COH(a) → CO(a) + H(a) on the Si-terminated (112) face of the tetragonal polymorph of MoSi$_{2}$ by rev-vdW-DF2 (remark: not checked against measurements) => reaction energy (each species adsorbed separately) -0.40 eV
H2O2 adsorbed on β-Si3N4(0001) with 6.0 F and 6.0 NH per nm², coverage 0.67 per nm², intact by ωB97M-V//r2SCAN+rVV10 (remark: not checked against measurements) => adsorption energy (negative if bound) -0.55 eV
layered hexagonal (held flat) AlN with Lu on 33.3% of the cation sites, clamped to the wurtzite phase's (0001) plane at -3% biaxial strain, one quasi-random Al32Lu16N48 cell by HSE06 on r2SCAN+rVV10 geometries (remark: not checked against measurements) => energy relative to the wurtzite film 531.8 meV per formula unit
InGaZnO$_{4}$ quenched into the amorphous state at 270 K ps⁻¹, O atom (of a hydroxyl; neighbours In at 2.14 Å (which has 6 O), In at 2.45 Å (6 O); H at 0.970 Å; 0.97 Å from the defect) at interstitial H (charge -1; as a hydroxyl; nearest metals Zn at 2.5 Å, In at 2.7 Å, Ga at 2.9 Å, In at 3.0 Å and In at 3.0 Å) by r2SCAN (remark: such values missed their lab check; a learned potential made the glass; it may ionize in a larger cell; metals trap two of the electrons, and in HSE06 such forms are almost never as stable as charge +1) => quadrupole coupling C_Q of ¹⁷O -6.13 MHz, field-gradient asymmetry η 0.48
solid Mo(iPr-amd)(C5Me5)(CO)2, molecular crystal, space group Pnma, 4 formula units per primitive cell by PBE0-D4//rev-vdW-DF2 (remark: the same calculation in rev-vdW-DF2 missed its lab check on differences between like compounds) => static sublimation energy (no vibrations) 107.2 kJ/mol, sublimation enthalpy at 298 K (estimated as the static energy minus 2RT) 102.2 kJ/mol, D4 dispersion part of the static sublimation energy 116.6 kJ/mol
the reaction CC(O)CC(C)O* → CC(C)O* + CCO* on Mo(321) by harmonic transition-state theory on optB88-vdW//rev-vdW-DF2 (remark: the same calculation in rev-vdW-DF2 missed its lab check on barriers) => log10 of the forward rate constant in s⁻¹ (200 °C) 0.7, log10 of the forward rate constant in s⁻¹ (300 °C) 2.9, log10 of the forward rate constant in s⁻¹ (400 °C) 4.5, log10 of the backward rate constant in s⁻¹ (300 °C, per site at unit coverages) 0.7
free-standing (100) slab of tetragonal (P42/nmc) Hf$_{0.5}$Zr$_{0.5}$O$_{2}$ with 8 cation layers, 3.6 x 3.6 x 5.2 Å reference cell for hkl, interleaved Hf and Zr planes, top and bottom surfaces each with 5 H$_{2}$O adsorbed per 37 Å² cell by r2SCAN+rVV10 (remark: not checked against measurements; some molecules are loosely bound and turn easily; sensitive to the arrangement of H) => magnitude of the difference between its faces' vacuum levels 0.67 eV
the gas-phase dissociative ionization e⁻ + MoF4(OH) → MoF3(OH) + F⁺ + 2 e⁻ by PBE0-D3(BJ)//ωB97X-D3(BJ) (remark: not checked against measurements) => thermochemical threshold energy at 0 K 21.65 eV
Ar–Pb pair (neutral atoms, isolated), lowest electronic state found, positive when Pb carries the partial positive charge by scalar-relativistic r2SCAN => dipole moment (0.3 Å apart) 3.42 D, dipole moment (0.35 Å apart) 3.80 D, dipole moment (0.4 Å apart) 3.33 D, dipole moment (0.45 Å apart) 0.51 D, dipole moment (0.5 Å apart) -2.22 D, dipole moment (0.6 Å apart) -3.67 D
In$_{3}$AlAs$_{4}$ in P$\bar{4}$3m, B replacing Al, alloy with ordered site occupancies, growth conditions best suited to forming the defect, μ_B − μ_B(elemental) = -0.24 eV, μ_Al − μ_Al(elemental) = -1.22 eV by r2SCAN+rVV10 with HSE06 band edges (remark: not checked against measurements) => formation energy with Fermi level at valence band top (charge 0) 1.44 eV, formation energy with Fermi level in mid gap 1.44 eV
CH$_{3}$C(CH)NC(CH$_{3}$)NC(CH$_{2}$)CH$_{2}$* dissociation to CH$_{3}$C(C)NC(CH$_{3}$)NC(CH$_{2}$)CH$_{2}$* + H* at the (111) surface of copper by optB88-vdW//rev-vdW-DF2 (remark: the same calculation in rev-vdW-DF2 missed its lab check) => activation barrier from the adsorbed reactant 1.79 eV
hydrolysis of the In–As bond in the InAs cluster model InCl$_{2}$(H$_{2}$O)-AsH$_{2}$ by H2O in aqueous solution, hydrolysis pathway, in pure water, 3 extra water molecules treated explicitly by PBE0-D3(BJ)/SMD//B3LYP-D4 (remark: this method missed its lab check; includes the metal's uptake of water; the metal may hold too few waters) => Gibbs energy of the reactant complex relative to the separated reactants (25 °C) 0.9 kJ/mol, Gibbs energy of the first transition state relative to the separated reactants (H transfer, 25 °C) 75.3 kJ/mol, Gibbs energy of the intermediate relative to the separated reactants (with the bond whole and no new group other than water on the metal, 25 °C) 52.2 kJ/mol, Gibbs energy of the second transition state relative to the separated reactants (In-As breaks, 25 °C) 64.7 kJ/mol, Gibbs energy of the product complex relative to the separated reactants (25 °C) 57.1 kJ/mol
decomposition PF$_{2}$* → PF* + F* over Si-terminated IrSi(011), indexed with b < a < c by RPBE//rev-vdW-DF2 => activation barrier from the adsorbed reactant 0.45 eV
single Rh adatom at an Mg-substituted B-type step of Rh(111), with every second edge atom replaced by Mg by r2SCAN+rVV10 (remark: the adatom is metastable, as it's lower once it enters or rearranges the surface; the slab's magnetism may be an artefact; the added element's arrangement is assumed) => energy at the step's foot relative to the terrace -0.812 eV
amorphous SiO$_{2}$ surface carrying 4.1 × 10¹⁴ OH/cm², band of the twist of SiH2 bonded to two O (mixed with the symmetric Si-O stretch of O bonded to two Si; motion of the slab's own bonds; one mode per cell) at the reacting site after the step O-H* + O-SiH3* → (O)2SiH2* + H2 (earlier: SiH3(NiPr2) binds at O-H and loses NiPr2 as HNiPr2), cell area 1.5 nm² by r2SCAN+rVV10 (remark: not checked against measurements; one small patch, and a learned potential made the glass; the product may have lower forms; less sure, as it couples to atoms that were held) => infrared intensity (per cell, field normal to the surface) 2.1 km/mol
wurtzite AlN in P63mc, Ag on Al's site, charge -2, no free-carrier scattering, averaged over directions by HSE06 (partly with r2SCAN force constants) + T-matrix and Boltzmann transport (remark: the same calculation in r2SCAN missed its lab check on dopants that give free carriers; the defect's scattering is probably a little low; from a small supercell, whose images affect the defect strongly) => lattice thermal conductivity at 300 K (1e17 defects/cm³) 338 W/(m K), lattice thermal conductivity at 300 K (1e18 defects/cm³) 322 W/(m K), lattice thermal conductivity at 300 K (1e19 defects/cm³) 260 W/(m K), lattice thermal conductivity at 300 K (1e20 defects/cm³) 118 W/(m K), lattice thermal conductivity at 300 K (1e21 defects/cm³) 32.2 W/(m K)
Ti single atom + V_Se(top) in free-standing GaSe monolayer, binding site reached from above the sheet by r2SCAN+rVV10 (remark: this method missed its lab check) => height above the sheet's mid-plane 2.79 Å
IrO$_{2}$ in P4$_{2}$/mnm, Al replacing Ir by RPBE on r2SCAN geometries (remark: not checked against measurements) => solution energy (against bulk Al and bulk Ir) -5.40 eV
Ge(001)-(2×1):Cl, neutral P atom on Ge's site, 1.28 nm² surface cell by rev-vdW-DF2//r2SCAN+rVV10 (remark: r2SCAN+rVV10 missed its lab check) => segregation energy from the ninth atomic layer to the top atomic layer (negative if favourable) 0.16 eV, segregation energy from the ninth atomic layer to the second atomic layer (negative if favourable) -0.29 eV, segregation energy from the ninth atomic layer to the third atomic layer (between the dimer rows) (negative if favourable) 0.05 eV, segregation energy from the ninth atomic layer to the third atomic layer (under a dimer row) (negative if favourable) -0.25 eV, segregation energy from the ninth atomic layer to the fourth atomic layer (between the dimer rows) (negative if favourable) -0.06 eV, segregation energy from the ninth atomic layer to the fourth atomic layer (under a dimer row) (negative if favourable) -0.20 eV
the aqueous cleavage of the Si-N bond of Si(NHSiH3)F2-NHSiH3 (a cluster model of silicon nitride) by water (helped by H3PO4), 3 further explicit waters, etchant at 1 mol/L, associative path by ωB97M-V/SMD//B3LYP-D4 (remark: this method missed its lab check) => electronic energy of the reactant complex relative to the separated reactants -29.7 kJ/mol, electronic energy of the first transition state relative to the separated reactants (Si-O forms) -35.1 kJ/mol, electronic energy of the first intermediate relative to the separated reactants (adduct) -43.1 kJ/mol, electronic energy of the second transition state relative to the separated reactants (2 H transfers) -33.6 kJ/mol, electronic energy of the second intermediate relative to the separated reactants (adduct) -68.6 kJ/mol, electronic energy of the third transition state relative to the separated reactants (H transfer) -31.2 kJ/mol
RuSi in Pm$\bar{3}$m, F bound to the Si vacancy, F neighbouring 8 Ru and 6 Si, vacancy creation included, F from HF precursor giving off H$_{2}$, Si removed to its elemental phase by r2SCAN (remark: not checked against measurements) => solution energy (without zero-point energy) 2.62 eV, solution energy (with zero-point energy) 2.54 eV
cyclo[CH(SiCl$_{3}$)CHCHCHCH] adsorbate on the Si-terminated PtSi(011) facet (axes b < a < c) by r2SCAN+rVV10//rev-vdW-DF2 (remark: the same calculation in rev-vdW-DF2 missed its lab check) => adsorption energy (negative if bound) -2.52 eV, formation energy (against HCl(g), SiH4(g), CH4(g) and H2(g)) 1.56 eV
homogeneous gas reaction in which Ru(CH$_{2}$CHCHCH$_{2}$)(CO)$_{2}$ oxidatively adds Si$_{2}$H$_{6}$ to afford Ru(CH$_{2}$CHCHCH$_{2}$)(SiH$_{3}$)$_{2}$(CO)$_{2}$ by ωB97M-V//ωB97X-D3(BJ) (remark: this method missed its lab check on transition metals' reaction enthalpies; the bond is only partly broken in the product) => reaction enthalpy at 298 K -148.7 kJ/mol, Gibbs energy of reaction at 100 °C and 1 bar -76.9 kJ/mol, Gibbs energy of reaction at 200 °C and 1 bar -57.5 kJ/mol, Gibbs energy of reaction at 300 °C and 1 bar -38.2 kJ/mol, Gibbs energy of reaction at 400 °C and 1 bar -19.1 kJ/mol
SH/H-terminated Ge(100)-(2×1), one of each per dimer, with all SH groups on the same side of the dimer row, reaction S-H* + SiMe3(NMe2) → S-SiMe3* + HNMe2 (first ligand exchange), 1.28 nm² surface cell by HSE06-D3(BJ)//r2SCAN+rVV10 (remark: not checked against measurements) => adsorption energy before reaction (negative if bound) -0.63 eV, reaction energy (from the separated reactants to the separated products) -0.60 eV, reaction energy (from the separated reactants to the adsorbed products, before desorption) -1.01 eV, desorption energy of the gaseous product 0.41 eV
anatase cell of 16 TiO$_{2}$ units with 1 Al and 1 Sb occupying Ti positions, lowest-energy configuration found, zero stress, space group Pmm2 by r2SCAN+rVV10 (remark: not checked against measurements) => effective coordination number of Al 6, largest displacement of Al from its ideal site 0.03 Å, mean bond length of Sb 1.967 Å, shortest bond of Sb 1.959 Å, effective coordination number of Sb 6, largest displacement of Sb from its ideal site 0.01 Å
the aqueous cleavage of the Si-N bond of Si(NHSiH3)F2-NHSiH3 (a cluster model of silicon nitride) by water, 3 further explicit waters, in pure water, associative path by PBE0-D3(BJ)/SMD//B3LYP-D4 (remark: this method missed its lab check; ωB97M-V's Si-N barriers are far below those from measured etch rates) => Gibbs energy barrier at 25 °C (largest rise from the reactants or any minimum reached first) 37.9 kJ/mol, log10 of the Eyring rate per bond in s⁻¹ (25 °C, in pure water) 6.2
baddeleyite-type HfO$_{2}$, vacancy on the O sublattice, threefold-coordinated O site, neutral, directionally averaged by PBEsol (partly with r2SCAN force constants) + T-matrix and Boltzmann transport (remark: the same calculation in r2SCAN missed its lab check; the host's anharmonic force constants fit less well than usual; a lower structure may have been missed; this charge state may not be the stable one) => threshold defect concentration (lowering the lattice thermal conductivity at 300 K by 10%) 7.6e+19 cm⁻³
TiSi$_{2}$(001) (Strukturbericht C54, clean surface), O atom (in ClMoO2; bonded to Mo, and to Ti of the surface) of reacted MoO2Cl2 (split into ClMoO2 (on Si and Ti) and Cl (on Ti)), adsorption density 0.64 nm⁻² by RPBE ΔSCF on r2SCAN+rVV10 geometries (remark: its lab check passed, but had no case like this; the thin slab distorts; the surface is metastable, as it has a lower form; other products may be lower) => core-level O 1s binding energy (from the Fermi level, calibrated to one measured line) 530.06 eV
bcc W(110) / 4 atomic planes of hcp Ti(0001) / fcc Cu(111) junction, layers given from bottom to top, coincidence supercell of 10:9:12 surface cells, strain ≤ 2.2%, close-packed directions rotated by 0° then 29° from one crystal to the next by PBEsol (remark: the same calculation in r2SCAN missed its lab check; an idealized interface) => work of adhesion (between the lower W and the Ti) 5.31 J/m², work of adhesion (between the Ti and the upper Cu) 3.59 J/m²
a shorted capacitor of tetragonal (P4mm) PbTiO3 (001) between Pt(001) electrodes, 17 cation planes thick, ending in PbO, fcc Pt strained to fit the film, abrupt single-domain model, with La in place of all the outermost cations at its top interface, polarized away from the top interface by PBEsol on r2SCAN+rVV10 geometries (remark: the same calculation in HSE06 missed its lab check; a band edge is near the Fermi level in r2SCAN+rVV10, so carriers may spill into the film) => electron barrier (interface that the polarization points away from) 1.52 eV, electron barrier (interface that the polarization points toward) 0.77 eV, hole barrier (interface that the polarization points away from) 0.15 eV, hole barrier (interface that the polarization points toward) 0.91 eV
ZrIrSn in P$\bar{6}$2m, after r2SCAN structural relaxation by r2SCAN + Boltzmann transport with a constant mean free path (remark: this method missed its lab check; so anisotropic that a polycrystal's value can lie far from the mean; numerically unsure, as it hardly conducts in one direction) => apparent carrier density from the size of the mean Hall coefficient at 295 K 0.107 ×10²² cm⁻³
wz-AlN with a cation-site Gd concentration of 33.3%, zero external stress, random alloy modelled by one Al$_{32}$Gd$_{16}$N$_{48}$ SQS, no domain walls by r2SCAN (remark: the same calculation in r2SCAN+rVV10 missed its lab check) => piezoelectric constant d33 13.5 pm/V, piezoelectric constant d31 -6.3 pm/V, piezoelectric constant d15 -6.4 pm/V, piezoelectric constant d33,f of a clamped film (along c) 7.37 pm/V